## 4H-silicon carbide (P63mc, no. 186), P_Si–F_i pair, 4H polytype, charge +1, spin 1/2, on the quasi-cubic site of Si, about C1 symmetry, nucleus: C with 1 P at 1.80 Å and 3 Si at 1.89 to 1.93 Å, 2.65 Å from the atom with the most spin
HSE06 results
remark: this charge is never the stable one
smallest-magnitude principal value of the ¹³C hyperfine tensor: 12.6 MHz
A(¹³C) principal value (second largest in magnitude): 12.8 MHz
largest-magnitude principal value of the ¹³C hyperfine tensor: 21.3 MHz
core contribution to A_iso(¹³C): -2.17 MHz

## carbon (Fd-3m, no. 227), Se_C center, charge -1, spin 1/2, about Cs symmetry, nucleus: C with 3 C at 1.51 to 1.52 Å and 1 Se at 1.87 Å, 1.87 Å from the atom with the most spin, the higher in isotropic coupling's size of 2 such
HSE06 results
remark: this charge is never the stable one; probably depends on the cell's size
smallest-magnitude principal value of the ¹³C hyperfine tensor: 138 MHz
A(¹³C) principal value (second largest in magnitude): 139 MHz
largest-magnitude principal value of the ¹³C hyperfine tensor: 166 MHz
core contribution to A_iso(¹³C): -8.05 MHz